ZnAl12 (space group R-3, no. 148) by DFT (r2SCAN) → density 3.14 g/cm³, energy above competing phases 11 meV/atom, cohesive energy 3.42 eV/atom, states at Fermi level 0.34 per eV per atom
BaAgAl3 (space group I4mm, no. 107) by DFT (r2SCAN) → density 4.61 g/cm³, energy above competing phases 25 meV/atom, cohesive energy 3.41 eV/atom, states at Fermi level 0.43 per eV per atom
zinc-blende MgTe by DFT (r2SCAN) → density 3.73 g/cm³, energy above competing phases -525 meV/atom, cohesive energy 3.05 eV/atom; vs expt.: MgTe (phase not stated): density 3.86 g/cm³, cohesive energy 571 kJ/mol (heats of formation)
BaMn15S16 (space group Cm) by DFT (r2SCAN) → density 3.44 g/cm³, energy above competing phases 41 meV/atom, cohesive energy 4.22 eV/atom
Os3IrAl5Si (space group P4mm, no. 99) by DFT (PBEsol) → density 11.42 g/cm³, energy above competing phases 12 meV/atom, states at Fermi level 0.19 per eV per atom
B2 ScCu, treated as non-magnetic by DFT (r2SCAN) → density 5.32 g/cm³, cohesive energy 4.23 eV/atom, states at Fermi level 0.62 per eV per atom
V2MoRu (space group Fm-3m, no. 225) by r²SCAN+rVV10 → density 9.09 g/cm³, energy above competing phases -26 meV/atom, cohesive energy 5.95 eV/atom, states at Fermi level 0.35 per eV per atom
Mg3VS4 (space group R-3m, no. 166) by r²SCAN+rVV10 → density 3.07 g/cm³, energy above competing phases 34 meV/atom, cohesive energy 4.41 eV/atom